Calculated properties

ωB97M-V//ωB97X-D3(BJ) gives the gas-phase oxidative addition IrCp(CO) + GeH4 → IrH(GeH3)Cp(CO) (remark: this method missed its lab check on activation energies; strong spin-orbit coupling is left out) a 298 K activation enthalpy for the triplet channel measured from the separated-reactant asymptote of 10.0 kJ mol⁻¹.

TASK predicts that a •N≡Ga3 dangling bond with an added F, near the interface of SiO₂ on polar-face Al₀.₂₅Ga₀.₇₅N (1.1 Å from the SiO₂/N-face Al₀.₂₅Ga₀.₇₅N(0001̄) interface (interface 2), on the Al₀.₂₅Ga₀.₇₅N side) (remark: one site in one model; a lower structure may be missing; the passivant doesn't stay bonded at the defect; the defect moves or rebonds away from this site; the same calculation in HSE06 missed its lab check) has a (0/-1) charge transition level above the VBM of Al₀.₂₅Ga₀.₇₅N of 1.87 eV and a (-1/-2) charge transition level above the VBM of Al₀.₂₅Ga₀.₇₅N of 2.07 eV.

DFT-PBEsol predicts that a single adatom of Ru at a step of type A (square microfacet) on Au(111) (remark: the same calculation in r2SCAN+rVV10 missed its lab check on metal adatoms; the adatom is metastable, as it's lower once it enters or rearranges the surface) has a ΔE_ads at the bottom of the step, from the free atom (negative for exothermic adsorption) of -4.838 eV.

DFT-PBEsol predicts that the band of the O-H stretch of OH bonded to Si (the lower in wavenumber of 2 such; one mode per cell) at the reacting site after the step Zn-O-H* + HfCl4 → Zn-O-HfCl3* + HCl (earlier: ZnMe2 binds at O-H and loses Me as CH4, then H2O replaces the grafted group's Me with OH, releasing CH4) on hydroxylated (101) face of α-cristobalite SiO₂ with 4.9 OH nm⁻² present as single silanols (1.6 nm² supercell) (remark: such values missed their lab check in r2SCAN+rVV10; the product may have lower forms) has a band position (harmonic approximation) of 3611 cm^-1.

HSE06+D3(BJ) gives W at the Hf site near the interface of a-HfO₂ on ML WSe₂ (interface 1, depth 3.4 Å into a-HfO₂, 6 oxygen neighbors) (remark: one site in one model; this method missed its lab check) a (+1/0) charge transition level above the VBM of amorphous HfO₂ of 3.61 eV and an E_CBM(a-HfO₂) − ε(+1/0) of 1.95 eV.

LAK with a full core hole on r2SCAN geometries gives an O atom (neighbours Zn at 1.87 Å (which has 4 O), In at 2.04 Å (5 O), In at 2.12 Å (5 O)) in amorphous In-Ga-Zn oxide (In:Ga:Zn = 4:2:3) (defect-free, quenched sample 6, 1 eV broadening, energy scale calibrated to ZnO's measured peak) (remark: not checked against measurements; a learned potential made the glass) an O K-edge XAS peak cross-section (1st of 4 peaks) of 0.73 Mb, a cross section at the 2nd of 4 maxima in the O K-edge NEXAFS of 0.79 Mb, an O K-edge XAS peak height (absolute cross section, 3rd of 4 peaks) of 0.79 Mb and a photoabsorption cross-section σ at O K-edge peak 4 of 4 of 0.49 Mb.

harmonic transition-state theory on rev-vdW-DF2 gives the reaction Pt(CH3)3(Cp)* → Pt(cyclo[CCHCHCHCH])(CH3)3* + H* on Si-terminated PtSi(011) (axes b < a < c) precovered with 5.7 Cl per nm² (1.58 nm² cell) (remark: this method missed its lab check on clean surfaces' barriers; the surface itself rearranges; the layer rearranges into a higher form than its reference, and a lower one may exist; may be too fast, as any rise to the separated fragments isn't counted) a log10 k_fwd (s⁻¹) at 200 °C of -0.8, a log10 k_fwd (s⁻¹) at 300 °C of 1.4, a log10 k_fwd (s⁻¹) at 400 °C of 2.9 and a log10 of the reactive sticking probability at 300 °C, assuming no blocking by the layer of -13.1.

r2SCAN+rVV10 gives the ligand transfer F* + SiCl4 → Cl* + SiFCl3, which hands Cl to a top Al atom (originally bonded to 2 O and 2 F; already with 1 Cl in place of as many F) on fluorinated α-Al₂O₃(0001) with 10.2×10¹⁴ F/cm² (surface unit cell of 1.37 nm²) (remark: not checked against measurements; the starting surface has a lower form) an adsorption energy of the unreacted molecule (negative = exothermic) of -0.39 eV, a reaction energy before product desorption, relative to the separated reactants of 0.36 eV and a ΔE_rxn (separated reactants → separated products, lowest-energy surface configuration found) of 0.75 eV.

r2SCAN+rVV10 gives a free-standing wurtzite (P6_3mc) GaN(0001) slab with 6 cation layers ((2×2) cell, OH⁻(ads) on the (+) face, H⁺(ads) on the (−) face, 3 of each per 35 Å²) (remark: not checked against measurements) an ECN of cation layer 1 from the P+ surface of 4.5.

r2SCAN+rVV10 gives the etch step (*Si)GeCl3 + Cl2(g) → *SiCl + GeCl4(g) (Cl2 breaking the last Ge-Si back bond; once the site has reacted with 2 Cl2) on Si₀.₅Ge₀.₅(100)-(2×1):Cl (one Cl per dimer atom) (at the Ge that starts bonded to Cl at 2.18, Cl at 2.18, Cl at 2.19, Cl at 2.77 and Si at 2.53 Å, whose 2.53 Å bond breaks, 1.22 nm² cell) (remark: includes the strain of a crowded layer; its k-points omit Γ, so the gap may be too wide; one random arrangement of the alloy) a pre-reaction highest occupied energy level of the slab with respect to vacuum of -6.57 eV and a lowest unoccupied level of the slab relative to the vacuum level before reaction of -5.03 eV.

DFT-HSE06 predicts that a substitutional Er impurity at the Mg site in MgZn₃Se₄ (P4̄3m) (ordered alloy, chemical potentials referenced to the elemental phases) (remark: the guest's 4f shell is frozen; not checked against measurements) has a formation energy with the Fermi level at midgap of -0.86 eV, a q minimizing the formation energy E_f(q) at E_F = E_g/2 above the VBM of 1 e and a defect formation energy of the +1 charge state for E_F at the valence band edge of -2.18 eV.

G0W0@ωB97X-D3(BJ)//ωB97X-D3(BJ) predicts that gaseous GaMe2(SiMe3) (name: dimethyl(trimethylsilyl)gallium) (remark: not checked against measurements) has a binding energy of occupied level 8, counted from the highest, with levels of like energy grouped of 14.6 eV, a binding energy of occupied level 9, counted from the highest, with levels of like energy grouped of 15.7 eV, a binding energy of occupied level 10, counted from the highest, with levels of like energy grouped of 21.4 eV, a binding energy of occupied level 11, counted from the highest, with levels of like energy grouped of 21.7 eV, a binding energy of occupied level 12, counted from the highest, with levels of like energy grouped of 21.9 eV and a binding energy of occupied level 13, counted from the highest, with levels of like energy grouped of 22.8 eV.

PBEsol ΔSCF on r2SCAN geometries predicts that a substitutional Be impurity at the B site next to a substitutional Be impurity at the B site in c-boron nitride (charge 0, atom: N with 3 B at 1.52 to 1.54 Å and 1 Be at 1.62 Å, 1.6 Å from the defect) (remark: such values missed their lab check; the ground state's spin is unsure; less sure, as charge may have moved towards the hole) has a ΔE_B(N 1s) relative to the perfect crystal of -1.19 eV.

DFT-r2SCAN predicts that an In atom (with a share of the trapped electrons; neighbours O at 2.09, 2.14 and 2.22 Å; nearest metal In at 2.83 Å; 1.82 Å from the defect) at an O vacancy holding one H (charge -1; as H on metal; the missing O was bonded to 2 In and 2 Ga; nearest metals In at 1.8 Å, Ga at 2.0 Å, In at 2.1 Å, Ga at 2.5 Å and Ga at 3.7 Å) in amorphous In-Ga oxide (In:Ga = 1:2) (remark: a learned potential made the glass; metals trap two of the electrons, and in HSE06 such forms are almost never as stable as charge +1) has a change in s-orbital occupation in the atomic sphere relative to the same atom in the defect-free structure of 0.17.

rev-vdW-DF2 gives bond scission in Ta(CH₃O)₄(NH₃)* to give Ta(CH₃O)₄* and NH₃* on the N-terminated ε-TaN(101̄1) slab a d(Ta–N) at the transition state for the bond being cleaved of 3.16 Å, a magnitude of the imaginary vibrational wavenumber at the saddle point, slab kept rigid of 123 cm^-1, a transition-state net Bader charge of the adsorbate of -0.39 e and a zero-point energy correction to the forward activation energy of -0.09 eV.

harmonic transition-state theory on r2SCAN+rVV10//rev-vdW-DF2 predicts that RhCl(CO)₂* → RhCl(CO)* + CO* on Rh(211) precovered with 5.6 Al atoms/nm² (1.07 nm² surface supercell) (remark: the same calculation in rev-vdW-DF2 missed its lab check on clean surfaces' barriers; a ligand is bound by another atom than usual; an adsorbed state may be short-lived; it may split as it lands; the slab's lower magnetic state isn't used; may be too fast, as any rise to the separated fragments isn't counted) has a log10 k_fwd (s⁻¹) at 200 °C of 12.1, a log10 k_fwd (s⁻¹) at 300 °C of 12.2 and a log10 k_fwd (s⁻¹) at 400 °C of 12.3.

DFT-r2SCAN gives Re migration by the vacancy mechanism in TaSi2 (P6222) (on Ta's site, paired with a vacancy of Ta) a Bader charge on Re in the most stable configuration of -0.58 e, a magnetic moment of Re in the lowest-energy state of 0 μ_B, a defect relaxation volume in the ground state of -9.9 Å³, a minimum Re-Si distance in the ground state of 2.56 Å and a minimum Re-Ta distance in the ground state of 3.21 Å.

r2SCAN ΔSCF on r2SCAN+rVV10 geometries gives a surface Ti atom (bonded to 5 N, and to Se of the adsorbate; 0.1 Å below the adsorbate-free surface's top heavy atom) beside intact adsorbed H2Se on clean TiN(100) surface (at a coverage of 0.86/nm²) (remark: its lab check passed, but had no case like this; its calibration, in a metal, may not carry over) a Ti 2p3/2 binding energy (referenced to the Fermi level, calibrated to one measured line) of 454.79 eV.

harmonic transition-state theory on optB88-vdW//rev-vdW-DF2 gives the reaction CoCp2* → Co(cyclo[CCHCHCHCH])(Cp)* + H* on Co(0001) (remark: the same calculation in rev-vdW-DF2 missed its lab check on barriers; an adsorbate's ring lies on the surface, and has nearly left its metal; it probably has a faster way to split) a common logarithm of the rate constant of the back reaction in s⁻¹ per site, at 300 °C and unit coverages of -3.1.

harmonic transition-state theory on r2SCAN+rVV10//rev-vdW-DF2 predicts that the elementary step CH₃C(CH)OH* → CH₃C(CH)O* + H* at the Co/Si-terminated (110) surface of CoSi₂ (remark: the same calculation in rev-vdW-DF2 missed its lab check on barriers) has a log10 k_fwd (s⁻¹) at 200 °C of 10.0, a log10 k_fwd (s⁻¹) at 300 °C of 10.6, a log10 k_fwd (s⁻¹) at 400 °C of 11.0 and a common logarithm of the rate constant of the back reaction in s⁻¹ per site, at 300 °C and unit coverages of 2.9.

PBEsol ΔSCF on r2SCAN+rVV10 geometries predicts that a surface Zn atom (bonded to 3 O, and to N of the adsorbate; 1.2 Å below the adsorbate-free surface's top heavy atom; one of 2 alike) beside intact adsorbed SiMe2(NMe2)2 on (0001)-oriented wurtzite-phase ZnO, surface-hydroxylated to 5.6 bridging OH groups/nm² (at a coverage of 0.92/nm²) (remark: its lab check passed, but had no case like this; the slab has an unscreened polarization field; the slab's own field lowers the top's lines by roughly 0.2 eV against the substrate's; its calibration, in a metal, may not carry over; a bond of the surface opens) has an E_B(Zn 2p3/2) (adsorbate-free surface E_vac = 0, calibrated to one experimental line) of 1024.23 eV.

r2SCAN ΔSCF gives a Ga atom (with a share of the trapped electrons; neighbours O at 1.89, 1.94 and 1.96 Å; nearest metal Ga at 2.55 Å; 1.41 Å from the defect) at an O vacancy (charge 0; the missing O was bonded to 3 Ga; nearest metals Ga at 1.4 Å, Ga at 1.7 Å, Ga at 2.8 Å, Ga at 3.1 Å and Ga at 3.3 Å) in amorphous In-Ga oxide (In:Ga = 1:5) (remark: not checked against measurements; a learned potential made the glass; includes a lasting rearrangement of the glass) a ΔE_B(Ga 2p) with respect to the pristine-film Ga average of -0.91 eV.

DFT-HSE06 gives a substitutional W impurity at the Hf site in HZO (HfZrO₄) (Pc) (polar orthorhombic phase, Hf and Zr in alternate (001) planes, charge +1, spin 1/2, about C1 symmetry, nucleus: Zr with 7 O at 2.02 to 2.27 Å, 3.42 Å from the atom with the most spin) (remark: hardly checked against measurements for such a metal; the isotropic part is numerically unsure by about 3 MHz; the isotropic part lacks core polarization) a zirconium-91 principal hyperfine coupling (smallest in magnitude) of -5.88 MHz, an intermediate-magnitude principal value of the ⁹¹Zr hyperfine tensor of -6.53 MHz and a ⁹¹Zr principal hyperfine coupling constant of largest magnitude of -8.48 MHz.

r2SCAN+rVV10 gives the reaction Si-O + HBr → Si-Br + H-O of one molecule with one Si-O bond in methyl-terminated OSG (SiCOH) with Me/Si ≈ 0.33 (Si₃₀C₁₀O₅₅H₃₀ cell) (at one 1.63 Å bond picked for a low product, with the attacked Si bonded to 3 O and 1 C, and the leaving O to 2 Si at an angle of 151° to the bond, at the transition state) (remark: the glass is a bond-switching model) a net charge on the attacked Si by Bader partitioning of 2.97 e, an atoms-in-molecules (AIM) net charge of the leaving oxygen of -1.54 e, a net Bader charge on the reacting molecule's Br of -0.63 e and a partial charge (Bader) on the transferred H of 0.64 e.

B3LYP-D4/C-PCM with 12 explicit outer waters gives [Zr(C₇H₄O₃)(H₂O)₆]²⁺(aq) (square antiprismatic, singlet, ligand bound by 1 carboxyl O and 1 phenolic O; ligand, in any protonation state: salicylate) a mean bond length from Zr to the ligand's phenolic O of 2.057 Å, a Zr–O(ligand carboxyl) bond distance (mean) of 2.130 Å, a d_avg(Zr–OH₂) of 2.272 Å, a no. of H-bonds donated to outer H₂O of 11 and a number of HOH···solute hydrogen bonds from the outer waters of 1.

DFT-HSE06 predicts that a substitutional S impurity next to a substitutional Ga impurity in silicon (Si) (charge 0, spin 1/2, about C3v symmetry, nucleus: Ga with 3 Si at 2.38 Å and 1 S at 2.59 Å, part of the defect, 4.0 Å from the atom with the most spin) (remark: probably depends on the cell's size; the isotropic part lacks core polarization) has a gallium-69 hyperfine parameter along the principal axis of weakest coupling of 1.82 MHz, a middle principal value of A(⁶⁹Ga) by magnitude of 1.82 MHz and a largest-magnitude principal value of the ⁶⁹Ga hyperfine tensor of 17.3 MHz.

binary-encounter-Bethe (BEB) theory on Hartree-Fock orbitals with an ωB97M-V threshold gives gaseous P(NEtMe)2(OH) (name: bis(ethylmethylamino)(hydroxy)phosphine) (remark: not checked against measurements) a total ionization cross section at an incident electron energy of 50 eV of 23.3 Å², a total ionization cross section at an incident electron energy of 70 eV of 25.0 Å², a total ionization cross section at an incident electron energy of 100 eV of 24.6 Å², a total ionization cross section at an incident electron energy of 200 eV of 19.7 Å², a total ionization cross section at an incident electron energy of 500 eV of 11.6 Å² and a total ionization cross section at an incident electron energy of 1000 eV of 7.07 Å².

r2SCAN+rVV10 predicts that the etch step (*Ge)SiI3 → *GeI + SiI2(g) (SiI2 leaving) on Ge(111) surface with each topmost Ge atom bonded to one H atom (1.25 nm² supercell) (remark: this method missed its lab check on barriers) has an energy barrier of 1.46 eV, a backward barrier from the surface-bound products of 0.38 eV and an overall activation energy (maximum energy rise from any state to any later state, desorption included) of 1.75 eV.

LAK with a full core hole on r2SCAN geometries predicts that an O atom (neighbours Zn at 2.08 Å (which has 5 O), In at 2.10 Å (6 O), In at 2.14 Å (6 O), In at 2.30 Å (6 O)) in a-InGaZnO (In:Ga:Zn = 4:1:1) (melt-quench model no. 5, without defects, 1 eV smearing, energy calibration from the experimental ZnO peak position) (remark: not checked against measurements; a learned potential made the glass) has an O K-edge XAS peak cross-section (1st of 2 peaks) of 1.01 Mb and a cross section at the 2nd of 2 maxima in the O K-edge NEXAFS of 0.67 Mb.

ωB97M-V/SMD//B3LYP-D4 predicts that the Si-N bond-breaking step in wet etching of SiCN (modeled by the SiF₃-N(CH₃)₂ cluster) by liquid water (extra explicit H2O: 3, medium: pure water, mechanism: associative) (remark: this method missed its lab check) has a reactant-complex free energy at 25 °C, referenced to the free reactants of 22.0 kJ mol⁻¹, a Gibbs free energy of the first transition state (Si-O bond formation) relative to the separated reactants at 25 °C of 38.7 kJ mol⁻¹, a free energy of intermediate 1 (adduct) at 25 °C with respect to the separated reactants of 24.0 kJ mol⁻¹, a relative free energy at 25 °C of the adduct formed as the second intermediate, with the sum of the isolated reactants set to zero of 29.8 kJ mol⁻¹, a ΔG(INT3, adduct) vs. separated reactants at 25 °C of -57.4 kJ mol⁻¹ and a G(TS4) − G(separated reactants), Si-N breaks, 2 H transfers, 25 °C of -13.6 kJ mol⁻¹.

rev-vdW-DF2 gives the CHCHCCH adsorbate on Pt(111) a d_min(C–Pt), adsorbate C to surface Pt of 1.97 Å, a C–H bond length in the adsorbate of 1.10 Å and a longest carbon-carbon bond length in the adsorbate of 1.45 Å.

r2SCAN on HSE06 geometries gives a substitutional Cr impurity at the Al site in aluminum nitride (AlN) (charge 0, spin 3/2, about Cs symmetry, nucleus: Al with 4 N at 1.88 to 1.90 Å, 3.03 Å from the atom with the most spin, mean of 2 alike) a quadrupole coupling constant C_Q(²⁷Al) of 1.92 MHz and a ∫(ρ↑ − ρ↓) dV over the atom's Voronoi cell of 0.004 electrons.